LuScO₃ (P6₃/mmc, no. 194), (112̄0)-oriented surface, 5.3 Å thin film by DFT-PBEsol → surface formation energy 1.47 J m-2
SrAgZnSi2 (I-4m2), (100) surface, 6.4 Å film by r2SCAN+D3(BJ) → E_vac − EF 3.79 eV
In₂AlAs₃ (P6₃mc, no. 186), Cd at the In position (site 1 of 2), substituted fraction x = 1/16 by DFT-r2SCAN (remark: doubtful: the moment doesn't fit the electron count, so bands are partly filled on this k-mesh) → net μ_spin per cell 0.546 Bohr magnetons, maximum spin magnetic moment on a single atom 0.068 Bohr magnetons
Mn₅Fe₂ (C2/c, no. 15), (001)-oriented surface, 6.2 Å thin film by DFT-PBEsol (remark: doubtful) → N(E) within ~0.2 eV of EF 1.302 states/eV per atom, spin polarization near EF 0.04 %, maximum spin magnetic moment on a single atom 2.994 Bohr magnetons